[r²SCAN] YSc4AlN6 [Cm]: lattice constant a = 16.49 Å, lattice constant b = 3.175 Å, lattice constant c = 5.579 Å
[HSE06] RuPt14Pd [P4/mmm]: density of states within about 0.4 eV of the Fermi level = 1.105 states/eV per atom
[HISS] FeCo2Pt, (100) surface slab, approximately 7 Å thick, with Ru on the outermost Fe sites: magnetic moment = 1.80 μB per atom
[HSE06] PdV2Te6, W substituting for V in a sheet, 1 in 6 (remark: doubtful: this k-mesh is coarse for a metal): work function = 4.78 eV
[r²SCAN+rVV10] Fe7Ir [I4/mmm], (100) surface, 10.1 Å film: work function = 4.97 eV
[HSE06] HfSnGe2O8 [Pm], S_O (site 6 of 8), substituted fraction x = 1/32: calculated widest gap near the Fermi level = 2.579 eV, calculated gap between filled and empty levels = 2.579 eV
[GGA-PBEsol] Zr5VRu4 (101) surface [P4/mmm], 12.7 Å thick layer: density of states within about 0.2 eV of the Fermi level = 0.663 states/eV per atom, largest spin moment on one atom = 0.774 μB
[LDA] SrWO4 [C2/c], Ca_Sr, substituted fraction x = 1/4 (remark: doubtful: it includes the strain energy of another functional's geometry): substitution energy = 0.12 eV
[HSE06] HfZrTa2Sn2 [Fmm2]: density of states within about 0.4 eV of the Fermi level = 0.399 states/eV per atom
[mBEEF] Al6P5As [C222], Cd_Al (next to 1 As and 3 P), substituted fraction x = 1/24 (remark: doubtful: it includes the strain energy of another functional's geometry): substitution energy = 2.46 eV
[r²SCAN] gamma′-Ni3Al (311) surface [Pm-3m], 4.2 Å thick layer: magnetic moment = 0.25 μB per atom
[LDA] MnAl [P4/mmm], Pb_Al, substituted fraction x = 1/16 (remark: doubtful: it includes the strain energy of another functional's geometry): substitution energy = 2.83 eV
[r²SCAN] monoclinic CoGe: mean distance from Ge to its 6 nearest neighbours = 2.405 Å
[GGA-PBEsol] Y8Ti (100) surface [I4/mmm], 10.4 Å thick layer: surface energy = 1.17 J/m²
[HSE06] LiPtPd2 [Cmmm]: volume = 14.3 Å³ per atom
[HISS] beta-B2O3 (010) surface [Cmc2_1], 4.6 Å thick layer: calculated smallest direct gap = 9.300 eV
[PBE0@PBE] In2O3 [C2/m]: calculated band gap = 3.14 eV; vs lab value: In2O3 (bixbyite): band gap 2.7 eV (approximate, at zone centre, ARPES)
[r²SCAN] CuInCrS4 [Imma], Ag substituting for Cu, 1 in 4: substitution energy = 0.51 eV
[HSE06] Au2GeSb (11-20) surface [R-3m], 5.9 Å thick layer: density of states within about 0.2 eV of the Fermi level = 0.460 states/eV per atom
[r²SCAN] Nb3Ga2C [P4_132]: formation energy = -0.54 eV per atom
[SevenNet-l3i5 (machine-learned potential)] GaSnBi [Cm] (remark: doubtful: it relaxed to a cell whose proportions differ from the given one's by over 8%): volume = 26.8 Å³ per atom
[HSE06] Yb2Au2Pb [P4/mbm], As_Pb, substituted fraction x = 1/6 (remark: doubtful): substitution energy = -0.19 eV
[HSE06] AgCu3 (110) surface [P4/mmm], 9.5 Å thick layer: calculated band gap = 0.00 eV
[GGA-PBEsol] NiAgIn4 [P4/mmm], In_Ni^{×}, 24 atoms/cell: density of states within about 0.4 eV of the Fermi level = 0.356 states/eV per atom